Computed values

1. thermal IrAl ALD (substrate: Al/Ir-terminated IrAl(110), pulse sequence: Ir(CH2CHCH2)(CO)3, Al(N(CH3)2)3, H2), doses: 10 Pa for 2 s then 100 Pa for 10 s then 100 Pa for 10 s, with 5 s purges: a mean-field microkinetic model on RPBE//rev-vdW-DF2 (worse than guessing on published processes) (remark: this model missed its lab check; growth from the precursor alone may be false; the model has no sink for the precursor's carbon, so any that stays limits growth; self-limited growth, off the film's composition) net Al growth per cycle (300 °C) 0.011 atoms/nm²
2. thermal ALD of Al3Ti on Al-terminated Al3Ti(110) from Ti(CH3)Cl3, then Al(N(CH3)2)3, then H2, doses: 10 Pa for 2 s then 100 Pa for 10 s then 100 Pa for 10 s, with 5 s purges: a mean-field microkinetic model on rev-vdW-DF2 (worse than guessing on published processes) (remark: this model missed its lab check; growth from the precursor alone may be false; the model has no sink for the precursor's carbon, so any that stays limits growth; saturation is unsure, as dense layers rebuild the surface; self-limited growth, off the film's composition, with solid TiC favoured) net Al growth per cycle (200 °C) 0.00 atoms/nm², net Ti growth per cycle (200 °C) 0.21 atoms/nm², net Al growth per cycle (300 °C) 0.088 atoms/nm², net Ti growth per cycle (300 °C) 0.25 atoms/nm², net Ti growth per cycle (400 °C) 0.21 atoms/nm²
3. Al3Sc grown by thermal ALD on Al/Sc-terminated Al3Sc(111) with a Sc(N(CH3)2)3 → Al(CH3)2Cl → H2 cycle, doses: 10 Pa for 2 s then 100 Pa for 10 s then 100 Pa for 10 s, with 5 s purges: a mean-field microkinetic model on optB88-vdW//rev-vdW-DF2 (worse than guessing on published processes) (remark: this model missed its lab check; growth from the precursor alone may be false; the model has no sink for the precursor's carbon, so any that stays limits growth; saturation is unsure, as dense layers rebuild the surface; no growth of Al3Sc, with solid C favoured; that may be false, as this functional puts deposition too far uphill; not yet steady) net Al growth per cycle (200 °C) -0.011 atoms/nm², net Sc growth per cycle (200 °C) 0.00 atoms/nm²
4. thermal atomic layer deposition of RhAl from sequential pulses of Rh(acac)3 and Al(C2H5)3 on the Al/Rh-terminated RhAl(110) surface, doses: 10 Pa for 2 s then 100 Pa for 10 s, with 5 s purges, acac: acetylacetonate: a mean-field microkinetic model on RPBE//rev-vdW-DF2 (worse than guessing on published processes) (remark: this model missed its lab check; the model has no sink for the precursor's carbon, so any that stays limits growth; no growth of RhAl, with solid C favoured; that may be false, as this functional puts deposition too far uphill) net Al growth per cycle (200 °C) 0.00 atoms/nm², net Rh growth per cycle (200 °C) 0.00 atoms/nm²
5. Al-terminated NiAl(100) under thermal ALD of NiAl with Ni(C3H5)(C5H5), Al(CH3)3 and H2 pulses in that sequence, doses: 10 Pa for 2 s then 100 Pa for 10 s then 100 Pa for 10 s, with 5 s purges: a mean-field microkinetic model on r2SCAN+rVV10//rev-vdW-DF2 (worse than guessing on published processes) (remark: this model missed its lab check; growth from the precursor alone may be false; the precursor already loosens a ligand as it lands; the model has no sink for the precursor's carbon, so any that stays limits growth; saturation is unsure, as dense layers rebuild the surface; the cycles deposit an excess of the co-reactant's metal, off the film's composition, with solid C favoured; the co-reactant alone keeps depositing its own metal) net Al growth per cycle (400 °C) 66 atoms/nm², net Ni growth per cycle (400 °C) 2.3 atoms/nm²
6. thermal ALD of CuAl on Al/Cu-terminated η2-CuAl(001) (axes b < c < a) from Cu(P(CH3)3)Cp, then Al(CH3)2Cl, then H2, doses: 10 Pa for 2 s then 100 Pa for 10 s then 100 Pa for 10 s, with 5 s purges: a mean-field microkinetic model on r2SCAN+rVV10//rev-vdW-DF2 (worse than guessing on published processes) (remark: this model missed its lab check; the precursor already loosens a ligand as it lands; the model has no sink for the precursor's carbon, so any that stays limits growth; saturation is unsure, as dense layers rebuild the surface; self-limited growth, off the film's composition, with solid C favoured) net Al growth per cycle (200 °C) 0.39 atoms/nm², net Cu growth per cycle (200 °C) 1.1 atoms/nm², net Al growth per cycle (300 °C) 2.9 atoms/nm², net Cu growth per cycle (300 °C) 4.5 atoms/nm²